WAl5 (space group P6322), Re substituting for Al (site 2 of 3), 2.5% Re by SCAN+rVV10 => density of states within about 0.4 eV of the Fermi energy 0.213 states/eV per atom
monoclinic Sn5Ge9 (space group Cm) by LAK => density of states within about 0.4 eV of the Fermi energy 0.042 states/eV per atom
trigonal Al5Ag (space group P3m1), point defect In(Al) (site 6 of 10), 1 in 40 by PBEsol => density of states within about 0.4 eV of the Fermi energy 0.378 states/eV per atom
Pt8ZnCd5Al2 (space group Amm2) by r²SCAN => density of states within about 0.4 eV of the Fermi energy 0.240 states/eV per atom, formation energy referenced to the I4/mmm phases of Pt4Zn3Al and Pt4Cd3Al 28.87 meV atom⁻¹
tetragonal Ni8Si (space group I4/mmm), point defect Zn(Ni) (next to 11 Ni and 1 Si), 1 in 24 by r²SCAN => density of states within about 0.4 eV of the Fermi energy 0.957 states/eV per atom, degree of spin polarisation around EF -52.66 %, highest spin magnetic moment among all atomic sites 0.570 Bohr magnetons
orthorhombic Cu2GeSe3 (space group Imm2), B substituting for Ge, 1 in 5 by r²SCAN => density of states within about 0.4 eV of the Fermi energy 0.247 states/eV per atom
B2 CuPd by HISS => density of states within about 0.4 eV of the Fermi energy 0.199 states/eV per atom
orthorhombic Cu5PdY6 (space group Cmmm) by r²SCAN => density of states within about 0.4 eV of the Fermi energy 0.619 states/eV per atom
monoclinic MoNbGe4 (space group C2/m) by optB88-vdW => density of states within about 0.4 eV of the Fermi energy 0.334 states/eV per atom
cubic GaFeMnMo (space group F-43m), point defect Ge(Ga), 1 in 8 by r2SCAN+rVV10 => density of states within about 0.4 eV of the Fermi energy 0.324 states/eV per atom
AlB2-type TaB2 (space group P6/mmm), point defect Te(B), 1 in 16 by LDA => density of states within about 0.4 eV of the Fermi energy 0.335 states/eV per atom
hexagonal ordered Ta0.5Nb0.5C (space group P-6m2), point defect N(C) (next to 3 Nb and 2 Ta), 1 in 16 by HISS (remark: doubtful) => density of states within about 0.4 eV of the Fermi energy 0.309 states/eV per atom
tetragonal AgPd2Hf (space group P4/mmm), neutral point defect H(i), 32-atom cell by HSE06 => density of states within about 0.4 eV of the Fermi energy 0.273 states/eV per atom
NbVW2 (space group F-43m), Pb substituting for V, 1 in 8 by PBEsol => density of states within about 0.4 eV of the Fermi energy 0.767 states/eV per atom
rhombohedral GaPtMg2O6 (space group R3), neutral point defect V(O) (site 2 of 2), 40-atom cell by HSE06 (remark: doubtful: the run may have ended in a false, metastable or unconverged electronic or spin state) => density of states within about 0.4 eV of the Fermi energy 0.287 states/eV per atom
monoclinic ZnY6Se5 (space group C2/m), neutral point defect V(Se) (site 3 of 3), 36-atom cell by BEEF-vdW => density of states within about 0.4 eV of the Fermi energy 0.441 states/eV per atom